DFT results

the Mg4IrRh3(10-10) surface (#166) (d_slab = 5.0 Å) was studied in r²SCAN, where its average nearest-neighbor distance equals 2.562 angstrom, its film thickness measured between the outermost atomic centers equals 5.109 angstrom and its shortest interatomic distance equals 2.510 angstrom.
the BaPdAlSi2(100) surface (#119) (d_slab = 8.6 Å) was studied in r²SCAN, where its average nearest-neighbor distance equals 2.664 angstrom, its film thickness measured between the outermost atomic centers equals 7.108 angstrom and its shortest interatomic distance equals 2.413 angstrom.
Within PBEsol, a (110) film of W6Ag (~8 Å slab cut parallel to {521} of the cubic parent structure, with Re occupying the outermost W sites) is found to have an average nearest-neighbor distance of 2.547 angstrom, a vertical distance between the top and bottom atoms of 6.862 angstrom and a distance from a substituted site to the nearest host atom in the film of 2.423 angstrom.
Within r²SCAN, the (11-20) surface of Hf2CSe (R3m) (5.1 Å film) is found to have an average nearest-neighbor distance of 2.285 angstrom, a film thickness measured between the outermost atomic centers of 4.382 angstrom and a shortest interatomic distance of 2.126 angstrom.
Within HSE06, the Cd3SSeTe(10-10) surface (#186) (d_slab = 11.3 Å) is found to have an average nearest-neighbor distance of 2.603 angstrom, a film thickness measured between the outermost atomic centers of 9.825 angstrom and a shortest interatomic distance of 2.419 angstrom.
Within r²SCAN, the (100) surface of CaPdBN (P4/nmm) (16.8 Å film) is found to have an average nearest-neighbor distance of 1.832 angstrom, a film thickness measured between the outermost atomic centers of 15.12 angstrom and a shortest interatomic distance of 1.328 angstrom.
Within PBEsol, a (101) film of PdAuAl4 (about 14 Å thick ({111} on the underlying cubic axes), with Sn for the outermost Al) is found to have an average nearest-neighbor distance of 2.561 angstrom, a vertical distance between the top and bottom atoms of 12.63 angstrom and a distance from a substituted site to the nearest host atom in the film of 2.657 angstrom.
Within PBEsol, a (10-11) film of Ba4Au3 (t ≈ 9 Å, outermost Ba atoms replaced with La) is found to have an average nearest-neighbor distance of 3.100 angstrom, a vertical distance between the top and bottom atoms of 8.267 angstrom and a distance from a substituted site to the nearest host atom in the film of 2.983 angstrom.